First-principles data

Crystal & System & Functional & Result \\
\hline
Si$_{0.5}$Ge$_{0.5}$(100)-2×1:H (one per dimer atom) + O (3.3 per nm²) & recoil ejection of O from the surface, individual trajectory of oxygen recoiling perpendicularly outward from 1.36 Å below the slab's highest atom, initial kinetic energy 12.35 eV, 2 O–Si bonds to the surface, 0 K, 1.22 nm² cell & r²SCAN molecular dynamics & pull-back force on O at 58.73 fs 0.55 eV/Å; pull-back force on O at 80.17 fs -0.06 eV/Å \\
bare bixbyite Y2O3(111) & recoil ejection of O from the surface, T = 0 K, cell area A = 1.94 nm², E$_{recoil}$ = 10.19 eV, outward and ⊥ surface, outermost O bound to 3 substrate Y atoms, single trajectory & r²SCAN molecular dynamics & pull-back force on O at 55.73 fs 0.42 eV/Å; pull-back force on O at 69.08 fs 0.23 eV/Å \\